Within HSE06, DyTiO3Cl in C2/m (remark: 4f levels left out) is found to have a theoretical Eg (direct) of 4.95 eV.
3R-AgScO₂ was studied in r²SCAN, where its theoretical Eg (direct) equals 3.26 eV.
Pb₂O₃ in P2₁/c, No. 14 was studied in HSE06, where its theoretical Eg (direct) equals 2.18 eV and its theoretical band-gap energy (incl. SOC) equals 1.99 eV.
TiNbSbO₆ in P1̄, No. 2 was studied in HSE06, where its theoretical Eg (direct) equals 3.46 eV.
Cu₃NbTe₂Se₂ in Cmm2, No. 35 was studied in HSE06, where its theoretical Eg (direct) equals 2.12 eV.
Within HSE06, NaSi in C2/c is found to have a theoretical Eg (direct) of 1.77 eV.
Within HSE06, Na2CdCl4 in Pbam is found to have a theoretical Eg (direct) of 5.15 eV and a theoretical band-gap energy (incl. SOC) of 5.11 eV.
Within HSE06, ordered ZnSe₀.₂₅S₀.₇₅ in R3m, No. 160 is found to have a theoretical Eg (direct) of 2.64 eV, a theoretical band-gap energy (incl. SOC) of 2.51 eV, a density of 4.37 g cm⁻³ and a formation energy ΔEcp relative to the most competing phases of 10 meV per atom.
TbSbTe3 in R3m was studied in HSE06 (remark: 4f levels left out), where its theoretical Eg (direct) equals 1.11 eV and its theoretical band-gap energy (incl. SOC) equals 0.61 eV.
Within HSE06, Cu₂MgGeTe₄ in I4̄2m, No. 121 is found to have a theoretical Eg (direct) of 0.92 eV and a theoretical band-gap energy (incl. SOC) of 0.66 eV.
ordered Sn₀.₅Ge₀.₅F₃ in Fm3̄m, No. 225 was studied in r2SCAN0, where its theoretical Eg (direct) equals 6.69 eV, its density equals 3.48 g cm⁻³ and its formation energy ΔEcp relative to the most competing phases equals 46 meV per atom.
LaAlH₆ in R3̄m, No. 166 was studied in HSE06, where its theoretical Eg (direct) equals 4.04 eV, its theoretical band-gap energy (incl. SOC) equals 3.36 eV, its density equals 3.72 g cm⁻³ and its formation energy ΔEcp relative to the most competing phases equals -44 meV per atom.